Computed values

1. AgSi2Te4 [No. 13], spin-paired calculation: r2SCAN+rVV10 formation energy from the elements -0.1 eV/atom